W6PtNi (#123), Fe-on-Ni substitution, 1 out of 4 by PET-OMat-S (machine-learned potential) → substitution energy 0.51 eV
WMoSSe3 (#26), 2D sheet, 3 layers thick by DFT-LDA (remark: doubtful) → CBM depth below vacuum 4.74 eV
Sc4TiSb5 (I4/mmm), (001) surface, 14.4 Å film by vdW-DF2 → electronic DOS in a window of about ±0.2 eV centered on the Fermi energy 0.411 states/eV per atom
PbSn2Se2Te (#156) by DFT (PBEsol) → V/N 28.5 A^3/atom
Sn3O4 (tritin tetraoxide) (#14), Hf-on-Sn substitution (6-fold site), 1 out of 12 by r²SCAN+rVV10 → length of lattice vector a 8.143 Å, b-axis length 4.852 Å, c-axis length 5.768 Å, average distance from the dopant site to its 6 nearest neighbors 2.084 Å, atomic volume change ΔΩ/Ω_0 0.519 %
LaScNiP2 (10-10) (#186), 13.8-Å-thick slab by DFT (r2SCAN) → avg. NN distance r_NN 2.531 Å, film thickness measured between the outermost atomic centers 12.51 Å, min. internuclear distance 2.219 Å
CdHg3Te4 (#115), Au-on-Hg substitution (site 2 of 2), 1 out of 12 by WC (remark: doubtful: it includes the strain energy of another functional's geometry) → substitution energy 0.55 eV
W3O8 (P2/c), Mo substituting for W (site 1 of 2), 1 in 12 by DFT (PBEsol) → electronic DOS in a window of about ±0.4 eV centered on the Fermi energy 0.384 states/eV per atom, spin polarization around the Fermi energy -4.36 %, net spin magnetic moment per cell 1.188 μ_B, maximum local spin moment 0.851 μ_B
AlGa3O4 (#5) by DFT (PBEsol) (remark: doubtful) → m_h* (harmonic average over directions) 0.731 m0
CdZn4S4Se (1 0 0) (#119), 7.8-Å-thick slab by HISS → ionization energy 6.87 eV
YFe2BSi (#107) by DFT-LDA → net magnetic moment μ 0.58 Bohr magnetons per atom
Hf5IrGa2 (#69), neutral missing Hf atom (4-fold site), supercell of 32 atoms by SOGGA → electronic DOS in a window of about ±0.4 eV centered on the Fermi energy 1.003 states/eV per atom
YSnSi (Fdd2) by DFT (PBEsol) → V/N 23.4 A^3/atom
AuCuTeSe3 (#11), Nb-on-Te substitution, 1 out of 4 by SCAN+rVV10 → calculated HOMO-LUMO gap 0.000 eV
Fe3Al (triiron aluminide) (#139), Ge-on-Al substitution, 1 out of 8 by DFT (PBEsol) → electronic DOS in a window of about ±0.4 eV centered on the Fermi energy 1.000 states/eV per atom, spin polarization around the Fermi energy -22.71 %, net spin magnetic moment per cell 45.14 μ_B, maximum local spin moment 2.395 μ_B
SrAgCu, thin film exposing the (11-20) face, about 11 Å thick, with gold in place of the outermost silver by HISS → work function 3.07 eV
InGa6P2N2Sb3 (Cm) by PET-OMat-S (machine-learned potential) → θ_D from the mean sound velocity 277.1 K
Mg2Zn2Al (1 0 0) (#127), 9.9-Å-thick slab by PET-OMAD-S (machine-learned potential) → γ_surf 0.97 J/m2
Be17Ta2 (#166), neutral missing Be atom (12-fold site), supercell of 38 atoms by DFT (r2SCAN) → electronic DOS in a window of about ±0.4 eV centered on the Fermi energy 0.182 states/eV per atom
PbSnS2 (#2), Ga-on-Sn substitution, 1 out of 8 by mBEEF (remark: doubtful: it includes the strain energy of another functional's geometry) → substitution energy 0.24 eV
hcp copper (#194) by PBEsol+D3 → electronic DOS in a window of about ±0.4 eV centered on the Fermi energy 0.350 states/eV per atom
Ir2Pt2Cu3 (#2) by DFT (r2SCAN) → length of lattice vector a 2.708 Å, b-axis length 5.911 Å, c-axis length 6.594 Å, mass per unit volume 16.87 g/cc, avg. NN distance r_NN 2.611 Å, average distance d_avg from Cu to the 12 nearest atoms 2.676 Å
K2PdTe2 (#71) by DFT (PBEsol) (remark: doubtful) → m_h* (harmonic average over directions) 0.455 m0
CdAs4 (P21/c) by DFT-LDA → electronic DOS in a window of about ±0.4 eV centered on the Fermi energy 0.122 states/eV per atom